Simulation summary

## 2H-MoSe2, negative charge carriers (e⁻)
r²SCAN with spin–orbit coupling results
remark: The undoped crystal's own electrons and holes change the coefficient by 10 μV/K or more up to 10¹⁸ per cm³ at 900 K, and the second set's often at heavier doping and lower temperature too. Those values hang on the gap, and on giving electrons and holes the same relaxation time. r2SCAN usually makes a gap too narrow. HSE06 gives these bands a gap of 1.46 eV
Seebeck coefficient at 600 K and a carrier concentration of 1e+18 cm⁻³: -736 uV/K
Seebeck coefficient at 600 K and a carrier concentration of 1e+19 cm⁻³: -538 uV/K
Seebeck coefficient at 600 K and a carrier concentration of 1e+20 cm⁻³: -342 uV/K
Seebeck coefficient at 600 K and a carrier concentration of 1e+21 cm⁻³: -159 uV/K

## Rb2LiVO4 (Cmc21)
r2SCAN results
Raman shift Δν̃ of the most intense peak: 858 cm^-1
strongest Raman peak area as % of total spectral area: 30
absolute Raman efficiency of the dominant peak: 75 ×10⁻⁹ per cm per sr
sum of the scattering efficiencies of all Raman lines: 250 ×10⁻⁹ per cm per sr
average electronic dielectric constant: 2.77

## trigonal BaGe4O9 (#150), negative charge carriers (e⁻)
HSE06 with spin–orbit coupling results
Seebeck coefficient at 300 K and a carrier concentration of 1e+18 cm⁻³: -369 uV/K
Seebeck coefficient at 300 K and a carrier concentration of 1e+19 cm⁻³: -182 uV/K
Seebeck coefficient at 300 K and a carrier concentration of 1e+20 cm⁻³: -51 uV/K

## monoclinic In2(BF4)F (#8)
r²SCAN+rVV10 and r²SCAN results
maximum longitudinal piezoelectric coefficient e_33*: 0.41 C/m²
absolute hydrostatic piezoelectric constant d_h: 8.6 pC/N
largest longitudinal open-circuit electric field per unit uniaxial stress: 150 mV m/N
maximum piezoelectric coupling k² for the thickness mode: 3.5 %
highest transverse thin-film piezoelectric coefficient e_31,f: 0.53 C/m²
largest piezoelectric energy harvesting (PEH) figure of merit: 1.7 GPa